Calculated properties

Within PET-OMat-S (machine-learned potential), Ta$_{2}$Pd$_{4}$Au$_{3}$ (C2/m, No. 12) (remark: without LO-TO splitting) is found to have a top optical phonon of 186 cm-1.
Within MACE-MPA-0 (machine-learned potential), CsPbSb (P6$_{3}$mc, No. 186) is found to have a bulk modulus of 18 GPa.
Within r²SCAN-L, GaAl3N3Sb (Cm) (remark: doubtful: it includes the strain energy of another functional's geometry) is found to have an energy of formation of -0.68 eV/atom.
Within HSE06 hybrid DFT, Mo$_{2}$WNi$_{3}$AlGe$_{2}$ (Pm, No. 6) is found to have a theoretical band gap of 0.00 eV.
Within HSE06+D3, α-oxygen (O) (+2% strain along [010], no Poisson relaxation) (remark: doubtful: two programs disagree under rVV10) is found to have a mean distance to the nearest neighbour of 1.210 Å.
Within r2SCAN meta-GGA, CoS$_{2}$O$_{7}$ (P$\bar{1}$, No. 2) is found to have a net moment of 0.30 μB/atom.
YGaO$_{3}$ (Pm$\bar{3}$m, No. 221) was studied in GGA-PBEsol (remark: without LO-TO splitting), where its top optical phonon equals 739 cm-1.
Ba3CaTe2Se2 (Ima2) was studied in HSE12s (remark: doubtful: it includes the strain energy of another functional's geometry), where its energy relative to the Cmmm order equals -38.34 meV/atom.
Within HSE06 hybrid DFT, Mg$_{4}$CoSTe$_{4}$ (I$\bar{4}$, No. 82) is found to have a theoretical band gap of 2.50 eV.
Within GGA-PBEsol, Rh7Au (Fm-3m) is found to have a volume of 13.9 Å³/atom.
CdNiO2 (Pmmm) was studied in r2SCAN meta-GGA, where its energy of formation equals -1.02 eV/atom.
Within r2SCAN meta-GGA, RaSnH$_{6}$ (R$\bar{3}$, No. 148) is found to have a mean electron mass of 0.28 m_e.